Calculated properties

When the complex formed by substitutional Al on the Ga site and an interstitial H atom (Al_Ga–Hᵢ) in wurtzite GaN (spin state with total moment 1 μB for defect charge 0 and 0 μB for defect charge -1) is calculated with DD-r2SCAN (remark: one charge is never the lowest (negative U); the pair isn't bound at some charges; from an extrapolated curve; such barriers missed their lab check, and real ones can be far lower), the classical barrier for hole capture at charge state -1 (configuration-coordinate diagram) is 0.62 eV.
We ran HISS on Li on Zn's site next to N on O's site in InGaZnO4 (P2/m) (with its cations ordered, on the O site with 2 Ga + 2 Zn neighbours at a mean 2.03 Å, net spin 2 μB at charge +2 and 1 μB at charge +1, in a metastable form at charge +1) (remark: one charge is never the lowest (negative U); one vibration describes it poorly; such barriers missed their lab check, and real ones can be far lower) and found that its classical electron capture barrier at charge +2 from the configuration coordinate diagram is 0.08 eV, its activation barrier for capture of an electron at charge +2, Marcus model is 0.05 eV, its classical barrier for hole capture at charge state +1 (configuration-coordinate diagram) is 0.01 eV and its activation barrier for capture of a hole at charge +1, Marcus model is 0.00 eV.
When Bi on Al's site in α-Al2O3 (R-3c) (net spin 0 μB at charge 0 and 1 μB at charge -1) is calculated with DD-r2SCAN (remark: from an extrapolated curve; such barriers missed their lab check, and real ones can be far lower), the classical electron capture barrier at charge 0 from the configuration coordinate diagram is 0.02 eV.
We ran HISS on vanadium (V, which isn't a vacancy) on Si's site next to interstitial H in 4H-SiC (P63mc) (on the quasi-cubic site of Si, net spin 1 μB at charge -1 and 2 μB at charge -2) (remark: such barriers missed their lab check, and real ones can be far lower) and found that its classical electron capture barrier at charge -1 from the configuration coordinate diagram is 0.33 eV and its activation barrier for capture of an electron at charge -1, Marcus model is 0.32 eV.
We ran HISS on the complex formed by substitutional P on the Si site and substitutional P on the Si site (P_Si–P_Si) in beta-Si₃N₄ (spin state with total moment 0 μB for defect charge 0 and 1 μB for defect charge -1) (remark: it has rearranged away from the named sites; one charge is never the lowest (negative U); from an extrapolated curve; such barriers missed their lab check, and real ones can be far lower) and found that its classical electron capture barrier at charge 0 from the configuration coordinate diagram is 0.10 eV, its activation barrier for capture of an electron at charge 0, Marcus model is 0.10 eV and its activation barrier for capture of a hole at charge -1, Marcus model is 1.32 eV.
When the complex formed by substitutional Al on the Si site and the O vacancy (Al_Si–V_O) in low quartz (SiO₂) (spin state with total moment 1 μB for defect charge 0 and 0 μB for defect charge -1) is calculated with HISS (remark: one charge is never the lowest (negative U); from an extrapolated curve; such barriers missed their lab check, and real ones can be far lower), the classical barrier for hole capture at charge state -1 (configuration-coordinate diagram) is 1.46 eV.
We ran HISS on the O vacancy (V_O) in tetragonal SnO (spin state with total moment 1 μB for defect charge +1 and 0 μB for defect charge 0) (remark: one charge is never the lowest (negative U); from an extrapolated curve; such barriers missed their lab check, and real ones can be far lower) and found that its classical electron capture barrier at charge +1 from the configuration coordinate diagram is 0.01 eV.
We ran r²SCAN on substitutional Co on the Ti site (Co_Ti) in anatase TiO₂ (net magnetization 3 μB (q = 0), 4 μB (q = -1), metastable geometry for q = 0) (remark: the same atoms are lower as another defect; a lower electronic state was found; the carrier changes its orbital on the way; such barriers missed their lab check, and real ones can be far lower) and found that its classical electron capture barrier at charge 0 from the configuration coordinate diagram is 0.15 eV and its activation barrier for capture of an electron at charge 0, Marcus model is 0.13 eV.
We ran HSE06 on La on Zr's site in HfZrO4 (Pc) (net spin 1 μB at charge 0 and 0 μB at charge -1) (remark: the same atoms are lower as another defect; the host also self-traps holes; from an extrapolated curve; such barriers missed their lab check, and real ones can be far lower) and found that its classical barrier for hole capture at charge state -1 (configuration-coordinate diagram) is 0.03 eV and its activation barrier for capture of a hole at charge -1, Marcus model is 0.06 eV.
When substitutional Ag on the Ti site (Ag_Ti) in tetragonal SrTiO₃ (I4/mcm) (spin state with total moment 2 μB for defect charge -1 and 1 μB for defect charge -2) is calculated with HSE06 (remark: the carrier changes its orbital on the way; depends on the cell's size; may include a distortion of the host itself; from an extrapolated curve; such barriers missed their lab check, and real ones can be far lower), the classical electron capture barrier at charge -1 from the configuration coordinate diagram is 0.15 eV.
We ran HISS on substitutional Sb on the Ga site (Sb_Ga) in beta-Ga₂O₃ (C2/m) (6-coordinate Ga site, mean Ga–O bond length 2.00 Å, spin-only moments 1 μB (charge +1) and 0 μB (charge 0)) (remark: one charge is never the lowest (negative U); the host also self-traps holes; such barriers missed their lab check, and real ones can be far lower) and found that its classical barrier for hole capture at charge state 0 (configuration-coordinate diagram) is 1.50 eV and its activation barrier for capture of a hole at charge 0, Marcus model is 1.24 eV.
When N on As's site next to interstitial H in zinc-blende GaAs (F-43m) (net spin 1 μB at charge 0 and 0 μB at charge -1, in a metastable form at charge -1) is calculated with DD-r2SCAN (remark: one charge would lose its carrier to a band; from an extrapolated curve; such barriers missed their lab check, and real ones can be far lower), the classical barrier for hole capture at charge state -1 (configuration-coordinate diagram) is 0.84 eV.
We ran HSE06 on the complex formed by substitutional Si on the Al site and the N vacancy (Si_Al–V_N) in w-AlN (spin state with total moment 0 μB for defect charge +2 and 1 μB for defect charge +1) (remark: the pair isn't bound at some charges; from an extrapolated curve; such barriers missed their lab check, and real ones can be far lower) and found that its classical electron capture barrier at charge +2 from the configuration coordinate diagram is 0.64 eV.
We ran HSE06 on substitutional C on the La site (C_La) in hexagonal La₂O₃ (spin state with total moment 2 μB for defect charge +3 and 1 μB for defect charge +2) (remark: the same atoms are lower as another defect; from an extrapolated curve; such barriers missed their lab check, and real ones can be far lower) and found that its classical electron capture barrier at charge +3 from the configuration coordinate diagram is 2.48 eV.
When substitutional N on the O site (N_O) in monoclinic ZrO₂ (3-coordinate O site, mean O–Zr bond length 2.09 Å, spin-only moments 0 μB (charge +1) and 1 μB (charge 0)) is calculated with HISS (remark: one charge is never the lowest (negative U); a lower electronic state was found; one vibration describes it poorly; the carrier changes its orbital on the way; from an extrapolated curve; such barriers missed their lab check, and real ones can be far lower), the classical electron capture barrier at charge +1 from the configuration coordinate diagram is 0.10 eV and the activation barrier for capture of an electron at charge +1, Marcus model is 0.00 eV.
When the complex formed by a substitutional Au dopant and an interstitial vanadium atom in diamond cubic Si (spin state with total moment 2 μB for defect charge +2 and 1 μB for defect charge +1) is calculated with HISS (remark: may be a broken-symmetry spin state; such barriers missed their lab check, and real ones can be far lower), the classical barrier for hole capture at charge state +1 (configuration-coordinate diagram) is 0.01 eV and the activation barrier for capture of a hole at charge +1, Marcus model is 0.01 eV.